Simulation summary

MgCd2Zn2Se5(11-20) (space group R3m) (thickness t = 4.1 Å) was studied in optPBE-vdW (remark: doubtful: it includes the strain energy of another functional's geometry), where its surface energy equals 0.4 J/m2. BaMgPt2Ga2 (space group C2/m) was studied in r²SCAN, where its theoretical band gap equals 0.0 eV.